{"compound": "clean Ru(0001)", "system": "Pt atom (in C2H6Pt; bonded to 2 C, and to 3 Ru of the surface) of reacted Pt(MeCp)Me3 (split into C2H6Pt (on Ru), C6H7 (on Ru) and CH3 (on Ru)), 0.99 nm⁻² coverage", "method": "PBEsol ΔSCF on r2SCAN+rVV10 geometries", "remark": "not checked against measurements; other products may be lower; less sure for a transition metal in a compound", "core-level Pt 4f7/2 binding-energy shift (relative to Pt bonded to 8 C in gaseous Pt(MeCp)Me3, after adding the adsorbate-free surface's work function) [eV]": -1.93}
{"compound": "amorphous indium zinc oxide with an atomic In:Zn ratio of 1:3", "system": "Zn atom (neighbours O at 1.90, 1.95, 2.03 and 2.14 Å; H at 2.02 Å; nearest metal Zn at 2.83 Å; 2.02 Å from the defect) at interstitial H (charge 0; as H on metal; nearest metals Zn at 1.7 Å, Zn at 2.0 Å, Zn at 2.0 Å, Zn at 2.7 Å and Zn at 3.1 Å)", "method": "LAK on r2SCAN geometries", "remark": "a learned potential made the glass; the structure isn't a minimum in HSE06; this form is never the stable one in HSE06", "local s spin magnetization inside the PAW sphere [electrons]": -0.005, "p-orbital spin population in the atom's PAW sphere [electrons]": -0.006, "net spin of d character in the atom's projector augmented-wave sphere [electrons]": 0.019}
{"compound": "adsorbed molybdenum cluster of 6 atoms on single-layer WS₂", "system": "best structure from the search, no reaction with the substrate", "method": "r2SCAN+rVV10", "remark": "this method missed its lab check", "energy released per atom when isolated adatoms aggregate into the cluster (positive if exothermic) [eV]": 2.49, "energy per metal atom referenced to the bulk phase of the metal [eV]": 2.69, "average energy per atom needed to remove all atoms of the cluster from the surface to vacuum as free atoms [eV]": 3.30, "dissociation energy into adsorbed 4-atom and 2-atom clusters [eV]": 4.90, "dissociation energy into adsorbed 3-atom and 3-atom clusters [eV]": 5.95}
{"compound": "the reaction (CH3)3CNH* → (CH3)3CN* + H* on Mo/Si-terminated tetragonal MoSi2(110)", "method": "RPBE//rev-vdW-DF2", "E_TS − E_IS, with the adsorbed reactant as initial state [eV]": 0.83}
{"compound": "amorphous InGaZnO_x (In/Ga/Zn molar ratio 1/3/2)", "system": "Ga atom (bonded to 4 O; 3.79 Å from the defect) at an O vacancy holding two H (charge +2; as one H on metal and a hydroxyl; the missing O was bonded to 2 Ga and 1 Zn; nearest metals Ga at 1.9 Å, Ga at 2.0 Å, Zn at 2.9 Å, Ga at 3.3 Å and Ga at 3.3 Å)", "method": "DFT-r2SCAN", "remark": "such values missed their lab check; a learned potential made the glass", "⁷¹Ga quadrupole coupling constant (C_Q) [MHz]": -9.0, "electric field gradient asymmetry parameter": 0.35}
{"compound": "TiN(111) terminated by a full O overlayer where the next N plane would sit, with one H per three O", "system": "reaction O-H* + HfCpCl3 → O-Hf(C5H5)Cl2* + HCl (HfCpCl3 = trichloro(cyclopentadienyl)hafnium), 10 Pa gas pressure, 0.93 nm² cell", "method": "transition-state theory on optB88-vdW//r2SCAN+rVV10", "remark": "r2SCAN+rVV10 missed its lab check on sticking probabilities; a lower path may exist; other bonds change too", "log10 of the net turnover frequency in s⁻¹ at 150 °C, neglecting competing reactions": 0.8, "log10 of the net turnover frequency in s⁻¹ at 250 °C, neglecting competing reactions": 0.2, "log10 of the net turnover frequency in s⁻¹ at 350 °C, neglecting competing reactions": -0.2, "log10 of the net turnover frequency in s⁻¹ at 450 °C, neglecting competing reactions": -0.4}
{"compound": "monoclinic (P21/c) ZrO2 with Y on 6.25% of the cation sites, compensating vacancies on 1.56% of the O sites and uncompensated vacancies on 3.12% of the O sites", "system": "stress-free, one quasi-random Zr30Y2O61 cell", "method": "DFT-r2SCAN", "remark": "not checked against measurements", "short lattice constant of the pseudocubic cell [Å]": 5.187, "pseudocubic lattice parameter b_pc, with a_pc ≤ b_pc ≤ c_pc [Å]": 5.217, "longest pseudocubic lattice parameter [Å]": 5.348}
{"compound": "Ga₂O₃ with an amorphous structure", "system": "13 O atoms (those within 4 Å of the defect) at an O vacancy (charge +2; the missing O was bonded to 3 Ga; nearest metals Ga at 2.2 Å, Ga at 2.4 Å, Ga at 2.7 Å, Ga at 3.4 Å and Ga at 3.5 Å)", "method": "DFT-r2SCAN", "remark": "not checked against measurements; a learned potential made the glass; without the cell's charged background, about 0.2 eV higher per unit of positive charge", "initial-state contribution to the mean oxygen 1s binding-energy shift from the same atoms in the absence of the defect [eV]": 0.14}
{"compound": "InGaZnO₄ (amorphous, low density, 5.53 g/cm³)", "system": "nearest metal to an H on metal at an O vacancy holding one H (charge +1)", "method": "LAK on r2SCAN geometries", "remark": "such values missed their lab check; a learned potential made the glass; some sites include a lasting rearrangement of the glass", "⁶⁷Zn QCC magnitude (C_Q), avg. of 4 sites where the metal is Zn [MHz]": 21.8, "minimum absolute nuclear quadrupole coupling constant C_Q of zinc-67 among 4 sites where that atom is zinc [MHz]": 19.6, "largest absolute ⁶⁷Zn quadrupole coupling constant C_Q among 4 sites occupied by Zn [MHz]": 27.3, "1σ dispersion in the magnitude of C_Q (e²qQ/h) for ⁶⁷Zn over 4 zinc sites [MHz]": 3.7, "⁷¹Ga nuclear quadrupole coupling constant C_Q (mean absolute value, 14 sites with Ga in that position) [MHz]": 17.5, "⁷¹Ga nuclear quadrupole coupling constant C_Q (smallest absolute value, 14 sites with Ga in that position) [MHz]": 9.0}
{"compound": "HfO₂(001) in the monoclinic phase, hydroxylated with 7.6 bridge-site OH per nm²", "system": "etch step *Hf + *OH + HF(g) + H2O(g) → *Hf-F + H2O(g) + H2O(g) (HF turning OH into H2O, with H2O as the proton's relay), A = 1.06 nm² per surface cell", "method": "HSE06-D3(BJ)//r2SCAN+rVV10", "remark": "not checked against measurements", "E_ads of both molecules together before reaction (negative if bound) [eV]": -1.48, "E_rxn, isolated reactants to isolated products [eV]": 0.19, "reaction energy to the adsorbed products, referenced to the separated reactants, excluding desorption [eV]": -1.58}
{"compound": "amorphous InGaZnO_x (In/Ga/Zn molar ratio 1/1/2)", "system": "O atom (bonded to 1 Ga and 2 Zn; 2.90 Å from the defect) at an O vacancy holding one H (charge -1; as H on metal; the missing O was bonded to 2 In and 2 Zn; nearest metals Zn at 1.6 Å, In at 1.9 Å, Zn at 2.3 Å, In at 2.8 Å and Zn at 3.5 Å)", "method": "DFT-r2SCAN", "remark": "not checked against measurements; a learned potential made the glass; metals trap two of the electrons, and in HSE06 such forms are almost never as stable as charge +1; without the cell's charged background, about 0.2 eV higher per unit of positive charge; with the core hole its sign may differ", "initial-state oxygen 1s core-electron binding energy minus its mean value in the film without defects [eV]": -0.26, "initial-state oxygen 1s core-electron binding energy minus that of the same atom without the defect [eV]": 0.02}
{"compound": "MoF5 adsorbed on Mo/N-terminated β-Mo2N(001)", "method": "r2SCAN+rVV10//rev-vdW-DF2", "remark": "the same calculation in rev-vdW-DF2 missed its lab check; may include the slab's own magnetism", "ΔE_ads (negative for stable adsorption) [eV]": -6.39, "formation energy (reference species: Mo(s), HF(g), H₂(g)) [eV]": -7.24}
{"compound": "hydroxylated monoclinic ZrO2(-111), with 4.5 bridging OH per nm², after adsorbing 3.0 HF per nm²", "system": "1.33 nm² cell", "method": "RPBE//r2SCAN+rVV10", "remark": "a rebuilt layer, which a real surface needn't reach", "vacuum level offset between the modified and unmodified surfaces (modified minus unmodified), referenced to the bulk-like region of the slab [eV]": 0.54}
{"compound": "2H-WSe2", "space_group": "P63/mmc", "system": "vacancy of Se next to interstitial H, 2H polytype, at the measured lattice, charge +1, atom: W with 1 H at 2.05 Å and 5 Se at 2.51 to 2.53 Å, 2.0 Å from the defect", "method": "DFT-r2SCAN", "W Bader charge q (ground state) [e]": 1.05, "Bader charge difference Δq of W (defective minus pristine crystal) [e]": -0.03}
{"compound": "(101)-oriented α-cristobalite SiO₂ with surface concentrations of 2.4 × 10¹⁴ OSi(CH3)3/cm² and 2.4 × 10¹⁴ OH/cm²", "system": "F atom (in C4F6; bonded to C; F-C 1.38 Å; one of 3 alike) of reacted hexafluorobutadiene (turned into C5H3F6 (with CH3 from the slab, on Si)), 0.61 nm⁻² coverage", "method": "r2SCAN ΔSCF on r2SCAN+rVV10 geometries", "remark": "not checked against measurements; one of several forms of this termination; other products may be lower", "F 1s binding energy shift vs. C-bonded F in gaseous C₄F₆ (F–C bond length 1.31 Å) [eV]": -3.09, "initial-state part of the F 1s shift (relative to F bonded to C in gaseous C4F6, 1.31 Å from its heavy neighbour) [eV]": -2.12, "final-state (screening) part of the F 1s shift (relative to F bonded to C in gaseous C4F6, 1.31 Å from its heavy neighbour) [eV]": -0.97}
{"compound": "sinoite (Si₂N₂O)", "system": "vacancy–F complex (V_Si–F_O), charge -3, atom: F with 1 Si at 1.58 Å, part of the defect", "method": "HSE06 ΔSCF on r2SCAN geometries", "remark": "such values missed their lab check, which had only other elements", "F 1s binding energy minus that of fluorine substituting for oxygen in charge state +1 [eV]": -4.94}
{"compound": "cleavage reaction N₂H₄(a) → 2 NH₂(a) on the NH-covered Mo(110) facet (12.5 NH per square nanometre)", "system": "lateral cell area: 1.12 nm²", "method": "rev-vdW-DF2", "remark": "not checked against measurements", "reaction energy relative to isolated adsorbed species, without coadsorbate interactions [eV]": -2.40}
{"compound": "gaseous TeBr2", "system": "name: tellurium dibromide", "method": "ωB97M-V without VV10//ωB97X-D3(BJ)", "dipole moment μ [D]": 1.44}
{"compound": "electron-impact cracking of Pt(CO)₂(NH₃) gas to Pt(CO)₂⁺ + NH₃ + 2e⁻", "method": "r2SCAN-D4//ωB97X-D3(BJ)", "remark": "not checked against measurements", "0 K thermochemical threshold energy [eV]": 9.89}
{"compound": "amorphous In-Ga-Zn oxide (In:Ga:Zn = 10:1:1)", "system": "In atom (bonded to 4 O; 3.83 Å from the defect) at interstitial H (charge +1; as a hydroxyl; nearest metals Zn at 2.2 Å, In at 2.6 Å, In at 2.7 Å, In at 2.8 Å and In at 2.9 Å)", "method": "HSE06 on r2SCAN geometries", "remark": "such values missed their lab check, which had only other elements; a learned potential made the glass", "QCC C_Q for In-115 [MHz]": -152}
{"compound": "clean W(110)", "system": "reaction MoOF4 → MoOF3* + F*, slab cell with a surface area of 1.13 nm²", "method": "RPBE//r2SCAN+rVV10", "remark": "not checked against measurements; other bonds change too", "ΔE_rxn (separated reactants → adsorbed products) [eV]": -2.75}
{"compound": "alpha-Al2O3", "space_group": "R-3c", "system": "interstitial F, in the lowest form on its migration path", "method": "DFT-PBEsol", "remark": "a rival form or path lies close; not checked against measurements", "minimum principal component of the elastic dipole tensor, charge state +1, Fermi level at the valence band maximum (positive for expansion) [eV]": 13.1, "intermediate principal value of the force dipole tensor (elastic dipole, positive for dilation of the crystal) in the +1 charge state, E_F at the valence band top [eV]": 19.2, "elastic dipole tensor, max. principal value (q = +1, E_F at VBM, > 0 for expansion) [eV]": 21.2}
{"compound": "halfway point of the 1/2[11̄1](110) slip path in a random bcc Mo₀.₆₆₇Re₀.₃₃₃ alloy", "system": "without solute segregation", "method": "DFT-r2SCAN", "remark": "not checked against measurements", "GSFE [mJ/m²]": 1188}
{"compound": "Si-substituted wurtzite AlN (cation-site fraction 6.25%) with compensating cation vacancies (cation-site fraction 2.08%)", "system": "(0001) film, +1% biaxial strain, one Al₄₄Si₃N₄₈ SQS", "method": "r2SCAN+rVV10", "effective coordination number of Al": 4.0, "d_mean(Al), bond length [Å]": 1.895, "effective coordination number of Si": 3.9, "d_mean(Si), bond length [Å]": 1.771, "effective coordination number of N": 3.9, "d_mean(N), bond length [Å]": 1.884}